EuCoPdAl9 (P-6m2), neutral vacant Al site (2-fold site), 24-atom supercell by DFT (PBEsol) (remark: doubtful: a label or description may not fit the structure that was computed) → avg. 1NN radial relaxation around the defect (+ outward, − inward) -0.034 Å
MgZnSe2 (P3m1), (11-20)-oriented surface, 8.3 Å slab by revPBE+D3 → valence band maximum below the vacuum level 5.94 eV